Computed values

| crystal | symmetry | case | method | cell volume per atom [Å³ per atom] |
|---|---|---|---|---|
| ordered MoS0.5Se1.5 | P3m1, trigonal | under biaxial strain of +1.5% in the (0001) plane | PET-OMat-S+D3(BJ) (machine-learned potential) | 19.6 |
| ordered CuGaSeTe0.5S0.5 | P1, triclinic | - | PBEsol | 21.9 |
| VPdS2 | P-6m2 | - | MACE-MPA-0 (machine-learned potential) | 16.3 |
| Au2InPd7Sn2 | Cm | - | r2SCAN | 16.7 |